First-principles data

At the r2SCAN+rVV10 level, silicon(IV) selenide in P21/c shows a Si–Se nearest-neighbor distance of 2.28 Å.
According to r²SCAN, Ba2PdZrO6 in Fm-3m has a Pd–O nearest-neighbor distance of 2.01 Å, a Zr–O nearest-neighbor distance of 2.08 Å and a Ba–O nearest-neighbor distance of 2.90 Å.
At the r²SCAN level, Cu2ZnSnSe2S2 in Fmm2 shows a Cu–S nearest-neighbor distance of 2.28 Å, a Zn–S nearest-neighbor distance of 2.36 Å, a Cu–Se nearest-neighbor distance of 2.43 Å and a Sn–S nearest-neighbor distance of 2.47 Å.
According to r²SCAN, Ca2ZnAsP in Cmc21 has a Zn–P nearest-neighbor distance of 2.42 Å, a Zn–As nearest-neighbor distance of 2.64 Å and a Ca–P nearest-neighbor distance of 2.82 Å.
According to r²SCAN, TlBS3 in P21/c has a B–S nearest-neighbor distance of 1.91 Å and a Tl–S nearest-neighbor distance of 3.17 Å.
At the r2SCAN+rVV10 level, Cs2TlNbS4 in C2/m shows a Nb–S nearest-neighbor distance of 2.26 Å, a Tl–S nearest-neighbor distance of 2.99 Å and a Cs–S nearest-neighbor distance of 3.37 Å.
At the r²SCAN level, CdBeSe2 in Pna21 shows a Be–Se nearest-neighbor distance of 2.24 Å and a Cd–Se nearest-neighbor distance of 2.64 Å.
According to r2SCAN+U, CaMgNiF6 in P-31c has a Mg–F nearest-neighbor distance of 1.98 Å, a Ni–F nearest-neighbor distance of 2.01 Å and a Ca–F nearest-neighbor distance of 2.28 Å.